Calculated properties

Within AFQMC on cohesion (with the RPA's size correction), Mg4O5Zn in I4/m, #87 is found to have an atomisation energy per atom calculated with AFQMC of 4.89 eV/atom and a correlation share of E_coh of 32 %. AlCOSc in P6_3mc, #186 was studied in AFQMC on cohesion (with the RPA's size correction), where its atomisation energy per atom calculated with AFQMC equals 6.38 eV/atom and its correlation share of E_coh equals 31 %. Within AFQMC on cohesion (with the RPA's size correction), CdGeLi2Se4 in I-4, #82 is found to have an atomisation energy per atom calculated with AFQMC of 3.249 eV/atom and a correlation share of E_coh of 39 %. sinoite (disilicon dinitride oxide) was studied in AFQMC on cohesion (with the RPA's size correction), where its atomisation energy per atom calculated with AFQMC equals 6.23 eV/atom and its correlation share of E_coh equals 34 %.